First-principles data

Within optB88-vdW on rev-vdW-DF2 geometries, an ordered monolayer of the amine C12H27N (R-NH2 → RNH2*, R = dodecyl) on pristine (111) facet of Ir (remark: not checked against measurements; a thicker slab probably binds a little more strongly; a small difference, which magnifies errors) is found to have a reaction energy per additional molecule as coverage goes from 3.93 to 4.49 nm⁻² (negative if favourable) of -1.4 eV and a reaction energy per additional molecule as coverage goes from 4.49 to 5.24 nm⁻² (negative if favourable) of -1.5 eV. Within r2SCAN+rVV10 on rev-vdW-DF2 geometries, an ordered monolayer of the carboxylic acid C13H23F3O2 (R-COOH → RCOO* + ½ H2, R = 12,12,12-trifluorododecyl) on bare NiAl(110) (remark: not checked against measurements; a small difference, which magnifies errors) is found to have a reaction energy per additional molecule as coverage goes from 2.89 to 3.46 nm⁻² (negative if favourable) of -2.5 eV and a reaction energy per additional molecule as coverage goes from 3.46 to 4.33 nm⁻² (negative if favourable) of -2.7 eV. Within optB88-vdW on rev-vdW-DF2 geometries, an ordered monolayer of the alcohol C10H5F17O (R-OH → RO* + H*, R = 1H,1H,2H,2H-perfluorodecyl, H* on a surface anion) on unpassivated (10-10) face of wurtzite ZnO (remark: not checked against measurements; a small difference, which magnifies errors; at one density or more, protons moved, so the layer isn't quite the equation's product) is found to have a reaction energy per additional molecule as coverage goes from 1.99 to 2.39 nm⁻² (negative if favourable) of -2.0 eV and a reaction energy per additional molecule as coverage goes from 2.39 to 2.98 nm⁻² (negative if favourable) of -2.6 eV. Within BEEF-vdW on rev-vdW-DF2 geometries, an ordered monolayer of the sulfonic acid C12H26O3S (R-SO3H → RSO3* + ½ H2, R = dodecyl) on pristine (110) facet of Ta (remark: not checked against measurements; a small difference, which magnifies errors) is found to have a reaction energy per additional molecule as coverage goes from 3.72 to 4.35 nm⁻² (negative if favourable) of -3.1 eV and a reaction energy per additional molecule as coverage goes from 4.35 to 5.21 nm⁻² (negative if favourable) of -1.2 eV. Within optB88-vdW on rev-vdW-DF2 geometries, an ordered monolayer of the thiol C11H24S (R-SH → RS* + ½ H2, R = undecyl) on pristine (111) facet of Al (remark: not checked against measurements; a thicker slab binds a little more weakly; a small difference, which magnifies errors) is found to have a reaction energy per additional molecule as coverage goes from 3.63 to 4.15 nm⁻² (negative if favourable) of -2.3 eV and a reaction energy per additional molecule as coverage goes from 4.15 to 4.84 nm⁻² (negative if favourable) of -2.2 eV. An ordered monolayer of the carboxylic acid C12H24O3 (R-COOH → RCOO* + ½ H2, R = 11-hydroxyundecyl) on bare Au(111) was studied in optB88-vdW on rev-vdW-DF2 geometries (remark: not checked against measurements; without the herringbone reconstruction; a small difference, which magnifies errors), where its reaction energy per additional molecule as coverage goes from 3.92 to 4.58 nm⁻² (negative if favourable) equals -1.0 eV and its reaction energy per additional molecule as coverage goes from 4.58 to 5.49 nm⁻² (negative if favourable) equals -1.9 eV. An ordered monolayer of the carboxylic acid C13H26O2 (R-COOH → RCOO* + H*, R = dodecyl, H* on a surface anion) on unfunctionalized GaN(10-10) was studied in BEEF-vdW on rev-vdW-DF2 geometries (remark: not checked against measurements; a small difference, which magnifies errors), where its reaction energy per additional molecule as coverage goes from 2.43 to 3.04 nm⁻² (negative if favourable) equals -4.3 eV and its reaction energy per additional molecule as coverage goes from 3.04 to 4.06 nm⁻² (negative if favourable) equals -2.5 eV. Within optB88-vdW on rev-vdW-DF2 geometries, an ordered monolayer of C6H6O (R-OH → RO* + H*, R = phenyl, H* on a surface anion) on uncoated rutile-phase GeO2(110) (remark: not checked against measurements; sensitive to the slab's thickness; a small difference, which magnifies errors) is found to have a reaction energy per additional molecule as coverage goes from 2.80 to 3.74 nm⁻² (negative if favourable) of -1.0 eV.